Q: What does r2SCAN meta-GGA give for Al<sub>4</sub>Sr<sub>11</sub>BaO<sub>16</sub>F<sub>4</sub> (P422)?
A: The high-frequency dielectric constant ε<sub>∞</sub> is 3.22, the ionic dielectric constant is 13.3, the n is 1.79, the birefringence Δn is 0.012, the R (below E<sub>g</sub>) is 0.081 and the high-frequency polarizability α<sub>∞</sub> is 52.3 Å³ per formula unit.

Task: estimate the r2SCAN meta-GGA result for β-LiUO<sub>6</sub>As.
Answer: high-frequency dielectric constant ε<sub>∞</sub> 3.23, ionic dielectric constant 4.95, n 1.80, birefringence Δn 0.142, R (below E<sub>g</sub>) 0.081 and high-frequency polarizability α<sub>∞</sub> 13.3 Å³ per formula unit

Q: What does r2SCAN and PBEsol+U give for green phase CuDy2BaO5?
A: The high-frequency dielectric constant ε<sub>∞</sub> is 5.22, the ionic dielectric constant is 13.1, the n is 2.28, the birefringence Δn is 0.168, the R (below E<sub>g</sub>) is 0.153 and the high-frequency polarizability α<sub>∞</sub> is 17.1 Å³ per formula unit.

Q: What does HSE06 hybrid DFT give for Ru2HfSi (Fm-3m)?
A: The high-frequency dielectric constant ε<sub>∞</sub> is 20.5, the n is 4.53, the birefringence Δn is 0.000, the R (below E<sub>g</sub>) is 0.407 and the high-frequency polarizability α<sub>∞</sub> is 12.0 Å³ per formula unit.

Q: What does r2SCAN meta-GGA give for CuGeIrS<sub>4</sub> (Imma)?
A: The high-frequency dielectric constant ε<sub>∞</sub> is 11.4, the ionic dielectric constant is 3.09, the n is 3.37, the birefringence Δn is 0.175, the R (below E<sub>g</sub>) is 0.294 and the high-frequency polarizability α<sub>∞</sub> is 22.5 Å³ per formula unit.

Q: What does HSE06 hybrid DFT give for β-lithium arsenate?
A: The high-frequency dielectric constant ε<sub>∞</sub> is 2.60, the n is 1.61, the birefringence Δn is 0.020, the R (below E<sub>g</sub>) is 0.055 and the high-frequency polarizability α<sub>∞</sub> is 6.88 Å³ per formula unit.

Task: estimate the HSE06 hybrid DFT result for Mg<sub>4</sub>TeSe<sub>2</sub>S (P-4m2).
Answer: high-frequency dielectric constant ε<sub>∞</sub> 4.35, n 2.09, birefringence Δn 0.001, R (below E<sub>g</sub>) 0.124 and high-frequency polarizability α<sub>∞</sub> 27.0 Å³ per formula unit

Q: What does HSE06 hybrid DFT give for Cr<sub>3</sub>K<sub>2</sub>Cl<sub>2</sub>F<sub>6</sub> (P2<sub>1</sub>/c)?
A: The high-frequency dielectric constant ε<sub>∞</sub> is 2.48, the n is 1.58, the birefringence Δn is 0.095, the R (below E<sub>g</sub>) is 0.050 and the high-frequency polarizability α<sub>∞</sub> is 18.1 Å³ per formula unit.

Task: estimate the r2SCAN meta-GGA result for MgCa<sub>3</sub>O<sub>4</sub> (Cmmm).
Answer: high-frequency dielectric constant ε<sub>∞</sub> 3.48, ionic dielectric constant 14.2, n 1.87, birefringence Δn 0.003, R (below E<sub>g</sub>) 0.091 and high-frequency polarizability α<sub>∞</sub> 11.0 Å³ per formula unit

Task: estimate the HSE06 hybrid DFT result for aluminum vanadate (P-1).
Answer: high-frequency dielectric constant ε<sub>∞</sub> 3.45, n 1.86, birefringence Δn 0.019, R (below E<sub>g</sub>) 0.090 and high-frequency polarizability α<sub>∞</sub> 7.59 Å³ per formula unit

Q: What does HSE06 hybrid DFT give for NbRb<sub>3</sub>S<sub>4</sub> (Pnma)?
A: The high-frequency dielectric constant ε<sub>∞</sub> is 3.51, the n is 1.87, the birefringence Δn is 0.029, the R (below E<sub>g</sub>) is 0.092 and the high-frequency polarizability α<sub>∞</sub> is 27.4 Å³ per formula unit.

Task: estimate the r2SCAN meta-GGA result for LiSrTa<sub>2</sub>O<sub>7</sub>H (Ama2) (remark: has imaginary modes).
Answer: high-frequency dielectric constant ε<sub>∞</sub> 4.04, n 2.01, birefringence Δn 0.147, R (below E<sub>g</sub>) 0.113, high-frequency polarizability α<sub>∞</sub> 17.3 Å³ per formula unit and highest polar LO phonon frequency 3684 1/cm

Task: estimate the HSE06 hybrid DFT result for SbAsS<sub>3</sub> (Pnma).
Answer: high-frequency dielectric constant ε<sub>∞</sub> 10.2, n 3.20, birefringence Δn 1.043, R (below E<sub>g</sub>) 0.274 and high-frequency polarizability α<sub>∞</sub> 21.3 Å³ per formula unit

Task: estimate the HSE06 hybrid DFT result for ErS<sub>2</sub> (P2<sub>1</sub>/c).
Answer: high-frequency dielectric constant ε<sub>∞</sub> 8.21, n 2.86, birefringence Δn 0.469, R (below E<sub>g</sub>) 0.233 and high-frequency polarizability α<sub>∞</sub> 9.88 Å³ per formula unit

Task: estimate the HSE06 hybrid DFT result for Zn<sub>4</sub>Si<sub>2</sub>O<sub>7</sub>(OH)<sub>2</sub>·H<sub>2</sub>O (Imm2).
Answer: high-frequency dielectric constant ε<sub>∞</sub> 2.56, n 1.60, birefringence Δn 0.027, R (below E<sub>g</sub>) 0.053 and high-frequency polarizability α<sub>∞</sub> 18.7 Å³ per formula unit
When it is measured, the refractive index is 1.619 (hemimorphite, at 589 nm) and the size of the birefringence is 0.022 (hemimorphite, at 589 nm, gamma minus alpha).

Task: estimate the HSE06 hybrid DFT result for AlGa<sub>2</sub>ScO<sub>6</sub> (C2/c).
Answer: high-frequency dielectric constant ε<sub>∞</sub> 3.47, n 1.86, birefringence Δn 0.047, R (below E<sub>g</sub>) 0.091 and high-frequency polarizability α<sub>∞</sub> 11.6 Å³ per formula unit

Q: What does r2SCAN and HSE06 give for Ba2RuF8 (C2/m)?
A: The high-frequency dielectric constant ε<sub>∞</sub> is 2.28, the ionic dielectric constant is 4.03, the n is 1.51, the birefringence Δn is 0.055, the R (below E<sub>g</sub>) is 0.041 and the high-frequency polarizability α<sub>∞</sub> is 14.1 Å³ per formula unit.

Task: estimate the HSE06 hybrid DFT result for W<sub>2</sub>Se<sub>3</sub>S (P-6m2).
Answer: high-frequency dielectric constant ε<sub>∞</sub> 11.1, n 3.34, birefringence Δn 1.288, R (below E<sub>g</sub>) 0.290 and high-frequency polarizability α<sub>∞</sub> 22.1 Å³ per formula unit

Q: What does r2SCAN meta-GGA give for MgH<sub>4</sub>C<sub>4</sub>O<sub>6</sub> (I222)?
A: The high-frequency dielectric constant ε<sub>∞</sub> is 2.55, the ionic dielectric constant is 1.82, the n is 1.60, the birefringence Δn is 0.045, the R (below E<sub>g</sub>) is 0.053 and the high-frequency polarizability α<sub>∞</sub> is 10.8 Å³ per formula unit.

Q: What does HSE06 hybrid DFT give for Be<sub>3</sub>Cd<sub>4</sub>Si<sub>3</sub>O<sub>12</sub>Se (P-43n)?
A: The high-frequency dielectric constant ε<sub>∞</sub> is 3.13, the n is 1.77, the birefringence Δn is 0.000, the R (below E<sub>g</sub>) is 0.077 and the high-frequency polarizability α<sub>∞</sub> is 30.6 Å³ per formula unit.

Task: estimate the r2SCAN meta-GGA result for Rb<sub>3</sub>Al<sub>2</sub>P<sub>3</sub>O<sub>12</sub> (Cmc2<sub>1</sub>).
Answer: high-frequency dielectric constant ε<sub>∞</sub> 2.25, ionic dielectric constant 3.28, n 1.50, birefringence Δn 0.014, R (below E<sub>g</sub>) 0.040 and high-frequency polarizability α<sub>∞</sub> 22.9 Å³ per formula unit

Q: What does r2SCAN meta-GGA give for TbCl2F (C2/c, #15)?
A: The high-frequency dielectric constant ε<sub>∞</sub> is 3.27, the ionic dielectric constant is 6.49, the n is 1.81, the birefringence Δn is 0.072, the R (below E<sub>g</sub>) is 0.083 and the high-frequency polarizability α<sub>∞</sub> is 8.51 Å³ per formula unit.

Q: What does r2SCAN and HSE06 give for RuLiF<sub>6</sub> (R-3)?
A: The high-frequency dielectric constant ε<sub>∞</sub> is 2.47, the ionic dielectric constant is 3.46, the n is 1.57, the birefringence Δn is 0.003, the R (below E<sub>g</sub>) is 0.050 and the high-frequency polarizability α<sub>∞</sub> is 7.74 Å³ per formula unit.

Task: estimate the HSE06 hybrid DFT result for Ag3AsO4 (R3c).
Answer: high-frequency dielectric constant ε<sub>∞</sub> 4.04, n 2.01, birefringence Δn 0.001, R (below E<sub>g</sub>) 0.113 and high-frequency polarizability α<sub>∞</sub> 13.9 Å³ per formula unit

Q: What does HSE06 hybrid DFT give for SrB<sub>2</sub>S<sub>4</sub> (R-3)?
A: The high-frequency dielectric constant ε<sub>∞</sub> is 4.08, the n is 2.02, the birefringence Δn is 0.393, the R (below E<sub>g</sub>) is 0.114 and the high-frequency polarizability α<sub>∞</sub> is 19.1 Å³ per formula unit.

Task: estimate the r2SCAN and r2SCAN+rVV10 result for LaAgMgTe3 (P21/m).
Answer: high-frequency dielectric constant ε<sub>∞</sub> 9.60, ionic dielectric constant 9.91, n 3.10, birefringence Δn 0.160, R (below E<sub>g</sub>) 0.262 and high-frequency polarizability α<sub>∞</sub> 30.5 Å³ per formula unit

Task: estimate the r2SCAN meta-GGA result for low-temperature Ru<sub>2</sub>Ge<sub>3</sub>.
Answer: high-frequency dielectric constant ε<sub>∞</sub> 23.1, ionic dielectric constant 51.0, n 4.80, birefringence Δn 0.259, R (below E<sub>g</sub>) 0.429 and high-frequency polarizability α<sub>∞</sub> 15.9 Å³ per formula unit

Task: estimate the r2SCAN and r2SCAN+rVV10 result for Al<sub>5</sub>CuTe<sub>8</sub> (C2).
Answer: high-frequency dielectric constant ε<sub>∞</sub> 7.73, ionic dielectric constant 2.09, n 2.78, birefringence Δn 0.015, R (below E<sub>g</sub>) 0.222 and high-frequency polarizability α<sub>∞</sub> 69.7 Å³ per formula unit

Task: estimate the r2SCAN+U and HSE06 result for CaMnP2O8 (P-3, #147) (remark: has imaginary modes).
Answer: high-frequency dielectric constant ε<sub>∞</sub> 3.78, n 1.94, birefringence Δn 0.040, R (below E<sub>g</sub>) 0.103, high-frequency polarizability α<sub>∞</sub> 15.4 Å³ per formula unit and highest polar LO phonon frequency 1189 1/cm

Q: What does r2SCAN meta-GGA give for AlSr<sub>3</sub>O<sub>4</sub>F (I4/mcm)?
A: The high-frequency dielectric constant ε<sub>∞</sub> is 3.19, the ionic dielectric constant is 13.9, the n is 1.79, the birefringence Δn is 0.007, the R (below E<sub>g</sub>) is 0.080 and the high-frequency polarizability α<sub>∞</sub> is 12.8 Å³ per formula unit.

Q: What does r2SCAN meta-GGA give for Ba<sub>3</sub>CoC<sub>3</sub>N<sub>3</sub> (P6<sub>3</sub>/m)?
A: The high-frequency dielectric constant ε<sub>∞</sub> is 6.21, the ionic dielectric constant is 7.70, the n is 2.49, the birefringence Δn is 0.209, the R (below E<sub>g</sub>) is 0.183 and the high-frequency polarizability α<sub>∞</sub> is 31.2 Å³ per formula unit.

Q: What does r2SCAN meta-GGA give for ScGaO3 (P63cm)?
A: The high-frequency dielectric constant ε<sub>∞</sub> is 4.17, the ionic dielectric constant is 10.6, the n is 2.04, the birefringence Δn is 0.016, the R (below E<sub>g</sub>) is 0.117 and the high-frequency polarizability α<sub>∞</sub> is 6.66 Å³ per formula unit.